Computed values

L1₁-ordered PtCu, +3% biaxial strain parallel to (0001), zero out-of-plane strain
functional: DFT (PBE)
mean Fermi velocity: 6.380 10⁵ m/s
energy relative to the unstrained cell: 30.93 meV/atom

elemental silver, -0.75% equibiaxial strain in (001)
functional: revPBE
mean Fermi velocity: 14.12 10⁵ m/s
Drude plasma energy (mean over directions): 9.041 eV
Drude plasma energy (in the basal plane): 9.036 eV
Drude plasma energy (along c): 9.053 eV
resistivity times mean free path, ρλ (mean over directions): 8.729 10⁻¹⁶ Ω m²
resistivity times mean free path, ρλ (in the basal plane): 8.758 10⁻¹⁶ Ω m²
experimental value: unstrained Ag (Fm-3m): plasma energy 9.2 eV (Drude plasma energy), plasma energy 9.12 eV (Drude model), plasma energy 9.2 eV (optical constants)

hcp magnesium metal in P63/mmc, no. 194, +1% equibiaxial strain in (0001)
functional: DFT (PBE)
remark: doubtful
mean Fermi velocity: 9.492 10⁵ m/s

AuCu3-type YIn3, -4.5% equibiaxial strain in (001)
functional: DFT (r2SCAN)
remark: doubtful
mean Fermi velocity: 6.712 10⁵ m/s

D022 vanadium trialuminide, at 6 gigapascals
functional: DFT (r2SCAN)
mean Fermi velocity: 2.340 10⁵ m/s

hcp lanthanum metal in P63/mmc, no. 194, -1.5% equibiaxial strain in (10-10)
functional: DFT (r2SCAN)
remark: doubtful
mean Fermi velocity: 3.172 10⁵ m/s

ZrTaCu2 in P-6m2, no. 187
functional: WC
remark: doubtful
mean Fermi velocity: 3.382 10⁵ m/s

L12 TiPd3 in Pm-3m, +1.6% uniaxial strain along [001], other dimensions held
functional: vdW-DF-cx
mean Fermi velocity: 2.475 10⁵ m/s
energy relative to the unstrained cell: 3.413 meV/atom
uniaxial stress, positive in tension: 4.573 GPa

NiGa2 in P-3m1, on the lattice of NiAl2
functional: RPBE
remark: doubtful
mean Fermi velocity: 6.132 10⁵ m/s

alpha-nickel monosulfide in P63/mmc, no. 194
functional: DFT (r2SCAN)
remark: doubtful
mean Fermi velocity: 3.471 10⁵ m/s

CoTe in P63/mmc
functional: DFT (LDA)
mean Fermi velocity: 3.897 10⁵ m/s

NiZn3 in P4/mmm, no. 123, using the NiCu3 cell parameters
functional: DFT (PBEsol)
remark: doubtful
mean Fermi velocity: 6.702 10⁵ m/s